formula, case, functional, remark, result
interstitial O in non-crystalline In-Zn oxide of metal ratio In:Zn = 5:1, -, DFT (r2SCAN), "a learned potential made the glass; not checked against measurements, and a related check on crystals missed", standard deviation over sites of the Fermi level at which charge states 0 and -2 have equal formation energy 0.13 eV; standard deviation across defect sites of the 0/-2 thermodynamic transition level measured from the valence band edge 0.19 eV
clean rhodium (111) surface, "ordered monolayer of the sulfonic acid C8H18O3S (R-SO3H → RSO3* + ½ H2, R = octyl)", rev-vdW-DF2, this kind of calculation missed its lab check, "molecular areal density of lowest energy per molecule (candidates 3.22, 4.02 and 4.6) 4.60 molecules/nm²"
0.25 ML O(fcc)/Pt(111)-(2×2), "surface O atom (bonded to Pt, and to C of the adsorbate; 0.9 Å above the adsorbate-free surface's top heavy atom) beside reacted pyridine (split into C5H4N (on O and Pt) and H (on Pt)), coverage 0.94 × 10¹⁴ cm⁻²", r²SCAN+rVV10, other products may be lower, O–Pt bond length 2.04 Å; surface–adsorbate O–C bond length 1.29 Å
amorphous In-Zn-O with In:Zn = 1:3, "O atom (bonded to 1 In and 3 Zn; 3.05 Å from the defect) at an O vacancy (charge +2; the missing O was bonded to 1 In and 3 Zn; nearest metals Zn at 2.3 Å, Zn at 2.3 Å, Zn at 2.5 Å, In at 2.5 Å and Zn at 3.1 Å)", DFT (r2SCAN), such values missed their lab check; a learned potential made the glass; includes a lasting rearrangement of the glass, ¹⁷O C_Q -0.49 MHz; quadrupolar asymmetry 0.45
amorphous 2:3:1 indium-gallium-zinc oxide, "O atom (bonded to 1 In, 1 Ga and 1 Zn; 3.11 Å from the defect) at an O vacancy holding two H (charge 0; as two H on metals; the missing O was bonded to 1 In, 2 Ga and 1 Zn; nearest metals Ga at 2.0 Å, Ga at 2.2 Å, In at 2.3 Å, Zn at 2.8 Å and Ga at 3.4 Å)", DFT (r2SCAN), not checked against measurements; a learned potential made the glass; with the core hole its sign may differ, "initial-state O 1s core-level shift (CLS) from the mean O binding energy in the defect-free film -0.43 eV; ΔEB(O 1s, initial state) with respect to the same site in the defect-free cell 0.12 eV"
w-AlN, "tungsten replacing aluminum (W_Al), charge +1, spin 1, about C3v symmetry, nucleus: N with 3 Al at 1.90 to 1.92 Å and 1 W at 1.97 Å, 1.97 Å from the atom with the most spin, mean of 3 alike", DD-PBE0 on HSE06 geometries, -, isotropic part of the nitrogen-14 hyperfine tensor -1.61 MHz; ¹⁴N dipolar HFCC A_dip (A∥ = A_iso + 2A_dip) 1.52 MHz; ¹⁴N quadrupole coupling constant e²qQ/h -0.48 MHz; net spin within the atom's Voronoi cell 0.085 electrons
H2O2-mediated Ti–O bond scission in the TiO2 model cluster Ti(OH)F2-OTi(OH)3 in water without cleavage of the etchant's O–O bond, "1 M etchant, 3 more waters treated explicitly, bond from the metal to the incoming group forms first", ωB97M-V/SMD//B3LYP-D4, "this method missed its lab check; includes the metal's uptake of water; the metal may hold too few waters; forms with a further bridge, which can be much lower, were left out", "electronic energy ΔE of the prereaction complex referenced to the free reactants -99.9 kJ mol⁻¹; electronic energy of transition state 1 (titanium–oxygen bond formation) referenced to the infinitely separated reactants -76.4 kJ mol⁻¹; ΔE_elec(separated reactants → IM1, bond unbroken, new metal-bound group other than H2O) -90.3 kJ mol⁻¹; ΔE_elec of the H-transfer transition state TS2 vs. separated reactants -88.9 kJ mol⁻¹; IM2 electronic energy vs. isolated reactants (non-water ligand added to metal, target bond unbroken) -113.0 kJ mol⁻¹; electronic energy of TS3 (2 H transfers) relative to the separated reactants -95.9 kJ mol⁻¹"
(001) silicon with Hf0.5Zr0.5O2 over an interlayer of SiO2, "O vacancy (charge +2; 0.9 Å into the amorphous Hf0.5Zr0.5O2 from the SiO2/Hf0.5Zr0.5O2 interface nearest the channel's lower face; nearest its centre are O at 2.1 Å, Zr at 2.2 Å and O at 2.3 Å) in a stack", PBEsol on HSE06 geometries, atoms' shifts narrowly missed their lab check; one small model of the interface; includes a wider rearrangement of the stack; atoms move off their sites, defect-induced initial-state O 1s CLS of a single atom at 3.2 Å from the centre of the defect -0.23 eV; defect-induced initial-state O 1s CLS of a single atom at 3.4 Å from the centre of the defect -0.32 eV; defect-induced initial-state Si 2p CLS of a single atom at 3.5 Å from the centre of the defect -0.31 eV; defect-induced initial-state O 1s CLS of a single atom at 3.5 Å from the centre of the defect 0.12 eV; defect-induced initial-state Hf 4f CLS of a single atom at 3.6 Å from the centre of the defect 0.24 eV; defect-induced initial-state Si 2p CLS of a single atom at 3.6 Å from the centre of the defect 0.16 eV